| Compound | Case | Theory | Remark | Apparent activation barrier, referenced to the gas-phase reactant [eV] |
|---|---|---|---|---|
| fragmentation of surface-bound Ru(PF$_{3}$)$_{5}$ into surface-bound Ru(PF$_{3}$)$_{4}$ and PF$_{3}$ on the (0001) face of ruthenium initially covered by 1.9 PF$_{3}$/nm² | 1.59 nm² cell | optB88-vdW//rev-vdW-DF2 | the same calculation in rev-vdW-DF2 missed its lab check on clean surfaces' barriers; any barrier to entering the layer is left out; the saddle is mainly another motion than the bond's breaking; further bonds break past the saddle | -0.67 |
| the reaction RhCl(PF3)2* → RhCl(PF3)* + PF3* on Rh(111) precovered with 11.4 Al per nm² | 1.57 nm² cell | rev-vdW-DF2 | this method missed its lab check on clean surfaces' barriers; the surface itself rearranges; counts from the reactant's rearranged layer; the top may be too high, as its layer is in a higher form than the reactant's; the search may have missed a lower arrangement of the layer | -3.39 |
| H transfer to the surface, Mo((CH$_{3}$)$_{3}$CN)2(N(CH$_{3}$)$_{2}$)2* → Mo((CH$_{3}$)$_{3}$CN)2(CH$_{3}$NCH$_{2}$)(N(CH$_{3}$)$_{2}$)* + H*, on the (321) surface of molybdenum carrying 5.4 preadsorbed CH$_{3}$ per nm² | 1.67 nm² cell | r2SCAN+rVV10//rev-vdW-DF2 | the same calculation in rev-vdW-DF2 missed its lab check on clean surfaces' barriers; the barrier may be far too high, as the path may not begin at the reactant's lowest pose; the layer rearranges into a higher form than its reference, and a lower one may exist; the search may have missed a lower arrangement of the layer | -1.19 |